## W [Im-3m], randomly placed F atoms on W sites, 3.0 per 100 lattice sites
r2SCAN on PBEsol geometries results
remark: many defects may have changed form on relaxing
rough proportion of the projected density of states (PDOS) at the Fermi energy due to tungsten: 99 %
rough proportion of the projected density of states (PDOS) at the Fermi energy due to fluorine: 1 %

## RhAl (rhodium aluminide) [#221], randomly distributed substitutional Ni on Rh sites, c = 2.8/100 per lattice site, or 6% relative to Rh sites only
r2SCAN on PBEsol geometries results
rough proportion of the projected density of states (PDOS) at the Fermi energy due to rhodium: 82 %
rough proportion of the projected density of states (PDOS) at the Fermi energy due to aluminum: 5 %
rough proportion of the projected density of states (PDOS) at the Fermi energy due to nickel: 12 %